Computed values

[GW (G0W0 from r²SCAN)] lithium palladium oxide (Li2PdO2) [Immm, no. 71]: theoretical bandgap energy = 3.3 eV